Simulation summary

formula	symmetry	system	functional	shortest phosphorus-titanium distance [angstrom]	d(P–V_N) with the vacancy at the nearest ideal N site [angstrom]
titanium nitride Ti2N	#136	P interstitial defect, most stable site, P replaces N and kicks it off its lattice site, P bonded to 6 Ti, displaced N off-lattice	r2SCAN meta-GGA	2.25	0.03